First-principles data

* YThB₅ (C2/c, monoclinic): DFT (r2SCAN) total magnetic moment per atom 0.00 Bohr magnetons per atom
* KTe₂ (Pmma, orthorhombic): r²SCAN+rVV10 total magnetic moment per atom 0.00 Bohr magnetons per atom